DFT results

Compound; Symmetry; Case; Functional; Computed band gap [eV]
Zn4Ga; C2/m; -; HSE06 hybrid DFT; 0.0
Ca3InN3(0001) surface; P6_3/m; 7.5-Å-thick slab; HISS+SOC; 2.2
Zr3TaS8; R-3m; sheet, 1 layer; rVV10; 0.0
PdSe6I2; P-1; -; HSE03; 1.4
Zr3N2; Immm; -; BEEF-vdW; 0.0
VIrRhCo; P2/m; -; BLYP; 0.0
SrMgAgSn2(100) surface; I-4m2; 11.5-Å-thick slab; HSE06 hybrid DFT; 0.0
V5Si; Cmmm; (100) surface, 4.1 Å film; DFT (PBEsol); 0.0